formula  symmetry  method  formation energy [eV/atom]
tetragonal IrPtSi2Sr2  P-4m2, #115  PET-OMat-S (machine-learned potential)  -0.74
orthorhombic HgSb4Sn2Zn  Aem2, #39  DFT (PBEsol)  0.03
tetragonal HgPd5  P4/mmm, #123  PET-OMAD-S (machine-learned potential)  -0.07
BaYPd4  F-43m  DFT (r2SCAN)  -0.64